{"compound": "luzonite Ga3AlAs4", "space_group": "P-43m", "method": "r2SCAN meta-GGA", "D_calc [g/cm³]": 4.88, "formation energy with respect to competing phases [meV/atom]": 3, "cohesive energy Ec [eV/atom]": 3.44}
{"compound": "YBi11W4Te4O42", "space_group": "P1", "method": "r2SCAN+U", "D_calc [g/cm³]": 8.69, "formation energy with respect to competing phases [meV/atom]": 13}
{"compound": "Y5Ge3", "space_group": "P6_3/mcm", "method": "r2SCAN+rVV10", "D_calc [g/cm³]": 5.52, "formation energy with respect to competing phases [meV/atom]": -45, "cohesive energy Ec [eV/atom]": 5.19, "DOS(EF) [per eV per atom]": 0.49, "experimental value": "density = 5.4 g/cm³ (hexagonal)"}
{"compound": "KWO3", "space_group": "Pn-3", "method": "r2SCAN meta-GGA", "D_calc [g/cm³]": 6.35, "formation energy with respect to competing phases [meV/atom]": 77, "cohesive energy Ec [eV/atom]": 5.72}